DFT results

| Formula | Space group | Case | Theory | Remark | Result |
|---|---|---|---|---|---|
| α-cristobalite SiO2(101) with a single-silanol surface concentration of 4.9 × 10¹⁴ cm⁻² | - | reaction O-SiH(OH)2* + H2O → O-Si(OH)3* + H2 (co-reactant's ligand exchange; following O-H* + SiH(NMe2)3 → O-SiH(NMe2)2* + HNMe2 and then O-SiH(NMe2)2* + H2O → O-SiH(NMe2)(OH)* + HNMe2 and then O-SiH(NMe2)(OH)* + H2O → O-SiH(OH)2* + HNMe2; the grafted Si is bonded to one O of the surface), simulation box cross-sectional area: 1.63 nm2 | r2SCAN+rVV10 | - | highest occupied level of the slab (after the step, with any gaseous product gone, relative to vacuum) -7.90 eV; lowest unoccupied level of the slab (after the step, with any gaseous product gone, relative to vacuum) -1.44 eV; change in the cell's outward dipole (after the step, with any gaseous product gone, from the surface before the step) 0.08 e Å |
| (001)-oriented polar orthorhombic ZrO2 (space group Pca2_1) between short-circuited (110)-oriented iridium electrodes | - | 8 cation planes thick, fcc Ir strained to fit the film, abrupt single-domain model, polarization counted from cubic fluorite, polarized from bottom to top, with one O moved from the film's outermost layer into the electrode at the bottom interface, one per 80 Å², neutral cell | r2SCAN+rVV10 | this method missed its lab check | energy to move that O into the electrode 4.47 eV |
| w-aluminum nitride | - | substitutional C impurity at the N site next to a substitutional Si impurity at the Al site (C_{N}–Si_{Al}), charge +1, spin 1/2, about Cs symmetry, nucleus: Al with 3 N at 1.87 to 1.91 Å and 1 C at 1.99 Å, 1.99 Å from the atom with the most spin, mean of 2 alike | PBEsol on HSE06 geometries | the isotropic part lacks core polarization | isotropic ²⁷Al hyperfine coupling a -13.8 MHz; axial ²⁷Al hyperfine coupling b (A∥ = a + 2b) 2.86 MHz |
| monoclinic hafnium oxide | P21/c | substitutional Sc impurity at the Hf site next to a substitutional Ti impurity at the Hf site (Sc_{Hf}–Ti_{Hf}), charge 0, spin 1/2, about C1 symmetry, nucleus: O with 3 Hf at 2.05 to 2.20 Å, 2.6 Å from the atom with the most spin | HSE06 hybrid DFT | a lower, rearranged state exists | net p spin on the atom (in its PAW sphere) 0.079 electrons |
| CH2CH* dissociation to CH2C* + H* at the (100) surface of rhodium | - | - | harmonic transition-state theory on optB88-vdW//rev-vdW-DF2 | the same calculation in rev-vdW-DF2 missed its lab check on barriers | log10 of the forward rate constant in s⁻¹ (200 °C) 8.9; log10 of the forward rate constant in s⁻¹ (300 °C) 9.8; log10 of the forward rate constant in s⁻¹ (400 °C) 10.3; log10 of the backward rate constant in s⁻¹ (300 °C, per site at unit coverages) 5.8 |
| amorphous Ga-Zn oxide (Ga:Zn = 1:5) | - | O atom (bonded to 1 Ga and 3 Zn; 3.93 Å from the defect) at interstitial H (charge +1; as a hydroxyl; nearest metals Zn at 2.3 Å, Zn at 2.5 Å, Zn at 2.5 Å, Zn at 2.6 Å and Zn at 2.7 Å) | HSE06 on r2SCAN geometries | such values missed their lab check; a learned potential made the glass | quadrupole coupling C_Q of ¹⁷O 3.45 MHz |
| copper (Cu) | Fm-3m | Zn_Cu-H_i pair, cell with 108 lattice sites, defect–defect distance 3.10 Å, 3 bridging host atoms, H 6-fold coordinated to Cu | r2SCAN meta-GGA | - | change in the relaxation volume on pairing -0.1 Å³; largest displacement of a host atom 0.05 Å; Bader charge of Zn 0.27 e; shortest Zn-Cu distance 2.54 Å; displacement of Zn off the lattice site 0.01 Å; Bader charge of H -0.28 e |
| adsorbed SiH3SiH2 on the Ni-terminated δ-phase Ni2Si(100) slab (lattice parameters b < a < c) with a preadsorbed PF3 coverage of 2.9 nm⁻² | - | slab area 1.05 × 10⁻¹⁴ cm² per cell | rev-vdW-DF2 | the layer rearranges into a higher form than its reference, and a lower one may exist | net Bader charge on the adsorbate 0.19 e; work function change on adsorption -0.19 eV; highest harmonic wavenumber of the adsorbate 2126 cm-1 |
| amorphous GaZnO_x (Ga/Zn = 5/1) | - | O atom (bonded to 3 Ga; 3.53 Å from the defect) at an O vacancy (charge +2; the missing O was bonded to 3 Ga; nearest metals Ga at 1.9 Å, Ga at 2.2 Å, Ga at 2.3 Å, Ga at 3.0 Å and Ga at 3.5 Å) | HSE06 on r2SCAN geometries | such values missed their lab check; a learned potential made the glass | quadrupole coupling C_Q of ¹⁷O 4.00 MHz |
| amorphous InZnO_x (In/Zn = 2/1) | - | O atom (bonded to 3 In and 1 Zn; 3.52 Å from the defect) at an O vacancy (charge +2; the missing O was bonded to 4 In; nearest metals In at 2.3 Å, In at 2.4 Å, In at 2.5 Å, In at 2.8 Å and Zn at 3.4 Å) | r2SCAN meta-GGA | not checked against measurements; a learned potential made the glass; without the cell's charged background, about 0.2 eV higher per unit of positive charge; with the core hole its sign may differ | initial-state O 1s binding-energy shift (relative to its element's mean in the defect-free film) 0.39 eV; initial-state O 1s binding-energy shift (relative to the same atom without the defect) 0.02 eV |
| P | Cmce | cleavage on the (001) plane, black-phosphorus-type structure, axes a < c < b, with a stepped cut in a cell of 3.30 × 10.68 Å | r2SCAN+rVV10 | not checked against measurements | relaxed work of separation (both faces together, for the lowest structure found in r2SCAN+rVV10) 0.983 J/m² |
| wurtzite-type Zn0.67Mg0.33O containing In at 4.17% of cation sites and charge-balancing cation vacancies at 2.08% of cation sites | - | fully relaxed Zn29Mg16In2O48 supercell, one special quasi-random structure | DFT (PBEsol) | the same calculation in r2SCAN+rVV10 missed its lab check | optical permittivity perpendicular to c 4.14; optical permittivity along c 4.22 |
| MoTe2 (2H polytype, P63/mmc) containing 2.6×10²⁰ As atoms per cm³ on 1% of its Te lattice sites | - | bulk layered compound, periodic impurities in the neutral charge state, lattice vectors from r2SCAN+rVV10 before doping, SOC off | r2SCAN on r2SCAN+rVV10 geometries | not checked against measurements | magnetic moment on As 0.01 μB; magnetic moment on As's neighbors 0.04 μB |
| polar orthorhombic (Pca21) ZrO2 with Y on 6.25% of the cation sites and V on 6.25% of the cation sites | - | stress-free, one quasi-random Zr28Y2V2O64 cell, single domain, axis 1 the long one and 3 along the polarization as counted from fluorite | DFT (PBEsol) | not checked against measurements; functionals disagree widely | piezoelectric constant e33 -1.11 C/m² |
| perovskite CaTiO3 with 1 Cd for Ca in 8 formula units | - | stress-free, space group Pm | r2SCAN+rVV10 | not checked against measurements | mean bond length of Ca 2.455 Å; shortest bond of Ca 2.309 Å; effective coordination number of Ca 7.6; largest displacement of Ca from its ideal site 0.28 Å; mean bond length of Cd 2.383 Å; shortest bond of Cd 2.235 Å |
| a bilayer of BiTeBr (Te-Bi-Br from the bottom) on BiTeBr (Br-Bi-Te from the bottom) in AcB CaB stacking | - | sites lettered from the bottom, anions in capitals | optB86b-vdW | not checked against measurements | valence band maximum relative to the vacuum above -6.231 eV; conduction band minimum relative to the vacuum above -5.010 eV |
| Si dangling bond (backed by two Si and one O) with B in place of the Si near the interface of HfO2/SiO2 on Si(001) | - | 0.5 Å deep in Si, interface 4, bottom Si(001)/SiO2 interface | HSE06 hybrid DFT | one site in one model; not checked against measurements | passivation reaction energy (negative if exothermic) exchanging atoms with α-rhombohedral B and Si (Fermi level at mid-gap of Si) -0.36 eV |
| MgF2(110) | - | reaction Mg(SCH3)* + F* + CH3SH(g) → Mg(SCH3)2* + HF(g) at a top Mg atom (originally bonded to 5 F), 1.58 nm² cell | r2SCAN+rVV10 | not checked against measurements; a state may be metastable | reaction energy of the ligand's uptake 1.47 eV |
| β-silicon nitride | - | substitutional Mg impurity at the Si site next to a substitutional Ti impurity at the Si site (Mg_{Si}–Ti_{Si}), total magnetic moment 1 μB for q = -1 and 0 μB for q = -2 | HSE06 hybrid DFT | - | mass-weighted displacement ΔQ between the charge states (-1/-2) 1.06 amu^½ Å; largest displacement of an atom between the charge states (-1/-2) 0.10 Å |
| fcc Ir Σ5(001) twist GB with Mg solute | - | 1.35 solutes per nm² of boundary | DFT (PBEsol) | the same calculation in r2SCAN missed its lab check | segregation energy from its most stable site in bulk Ir (negative if bound) (most stable site) -0.55 eV |
| aqueous [RuO(C3H2O4)(H2O)3] | - | octahedral, triplet, ligand bound by 2 carboxyl O; ligand, in any protonation state: malonate | ωB97M-V/SMD//B3LYP-D4 with 12 explicit outer waters | - | total intrinsic atomic orbital charge on the outer waters 0.22 e |
| free-standing ZrO2 slab (parent phase: antipolar orthorhombic Pbca, orientation: (001), cation layers: 6) | - | Miller indices on a 10.1 × 5.3 × 5.1 Å lattice, bare, 1 Si dopant(s) on Zr sites per 53 Å², dopants in cation layer 2 | r2SCAN+rVV10 | not checked against measurements | mean effective coordination number of Si 4.7; mean bond length of Si 1.727 Å; mean Bader charge of Si 3.22 e; mean change in the bond vectors far from the dopants 0.01 Å |
| diamond (carbon) | - | substitutional Mg impurity next to a substitutional O impurity (Mg_{C}–O_{C}), charge 0, spin 1, about Cs symmetry, nucleus: O with 2 C at 1.42 Å and 1 Mg at 1.73 Å, part of the defect, 2.08 Å from the atom with the most spin | HSE06 hybrid DFT | the ground state is unsure | principal ¹⁷O hyperfine value (smallest in size) -79.6 MHz; principal ¹⁷O hyperfine value (middle in size) -80.6 MHz; principal ¹⁷O hyperfine value (largest in size) -102 MHz; core-polarization part of the isotropic ¹⁷O hyperfine coupling 4.62 MHz |
| clean germanium (111) surface with a 2×2 array of adatoms | - | reaction GaCl3(g) → GaCl2* + Cl* (dissociative adsorption; GaCl2 goes to the Ge rest atom and Cl to the Ge adatom) at an adatom and the nearest rest atom (bare Ge and bare Ge), slab model with a 1.66 nm² lateral cell | r2SCAN+rVV10 | - | zero-point correction to the activation barrier (from the adsorbed state) 0.00 eV; zero-point correction to the transition-state energy (relative to the separated reactants) 0.02 eV; zero-point correction to the adsorption energy before reaction 0.02 eV; zero-point correction to the reaction energy (from the separated reactants to the product) 0.02 eV |
| gas-phase dissociative electron attachment e⁻ + Hf(vinyl)(NMe2)3 → Hf(NMe2)3⁻ + C2H3 | - | - | B2GP-PLYP-D3(BJ)//ωB97X-D3(BJ) | not checked against measurements | thermochemical threshold energy at 0 K 3.74 eV |
| wurtzite zinc oxide | P63mc | substitutional Pd impurity at the Zn site (Pd_{Zn}), most stable geometry for each charge state | HSE06 hybrid DFT | not checked against measurements | lowest principal value of the elastic dipole (positive if it expands the crystal) (charge +1, Fermi level at the valence band top) 5.3 eV; middle principal value of the elastic dipole (positive if it expands the crystal) (charge +1, Fermi level at the valence band top) 6.7 eV; highest principal value of the elastic dipole (positive if it expands the crystal) (charge +1, Fermi level at the valence band top) 6.7 eV |
| bare amorphous Al2O3 | - | ligand transfer O* + PCl3 → O-PCl2* + Cl*, which hands Cl to a top Al atom (originally bonded to 3 O), 1.11 nm² cell | RPBE//r2SCAN+rVV10 | not checked against measurements; one patch of a glass that a learned potential made | adsorption energy before reaction (negative if bound) -0.18 eV; reaction energy (from the separated reactants to the product) -1.16 eV; reaction energy (from the separated reactants to the product, at the best site found) -1.42 eV |
| CH3I* → CH3* + I* on the Sc/Si-terminated ScSi(010) surface (lattice constants c < a < b) | - | - | rev-vdW-DF2 | this method missed its lab check | activation barrier from the adsorbed reactant 0.12 eV; energy of the transition state relative to the gas-phase reactant -0.80 eV |
| Al(N(CH3)2)F2* on Al-terminated Ni2Al3(10-11) | - | - | rev-vdW-DF2 | - | zero-point energy change on adsorption 0.02 eV; work function change on adsorption (one adsorbate per 1.21 nm²) 0.28 eV; highest harmonic wavenumber of the adsorbate 2982 cm-1 |
| the reaction CoCp2* → Co(Cp)* + (Cp)* on Co/Si-terminated CoSi(100) | - | - | optB88-vdW//rev-vdW-DF2 | the same calculation in rev-vdW-DF2 missed its lab check; the path may rise further; only an estimate, as no saddle converged | activation barrier from the adsorbed reactant 1.21 eV; energy of the transition state relative to the gas-phase reactant -0.20 eV |
| hydrolytic cleavage of the silicon–oxygen bond of the SiO2 model compound Si(OSiH3)2Cl-OSiH3 facilitated by aqueous H3PO4 | - | explicit solvation by 3 further H2O, 1 mol dm⁻³ etchant, by an associative mechanism | ωB97M-V/C-PCM//B3LYP-D4 | this method missed its lab check; the change with temperature is unreliable; a structure keeps a stray imaginary mode | log10 of the Eyring rate per bond in s⁻¹ (80 °C, 1 mol/L of etchant) 0.9; log10 of the Eyring rate per bond in s⁻¹ (160 °C, 1 mol/L of etchant) 1.0 |
| gas-phase ligand exchange Rh(EtCp)(CO)2 + AlCl3 → RhCl(CO)2 + Al(EtCp)Cl2 | - | - | transition-state theory with Eckart tunneling on ωB97M-V//ωB97X-D3(BJ) | not checked against measurements; in ωB97M-V at 300 °C it's limited by the products' separation, so only an upper bound | log10 of the reaction probability per collision (100 °C, high-pressure limit) -19.4; log10 of the reaction probability per collision (200 °C, high-pressure limit) -15.1; log10 of the reaction probability per collision (300 °C, high-pressure limit) -12.3; log10 of the reaction probability per collision (400 °C, high-pressure limit) -10.3 |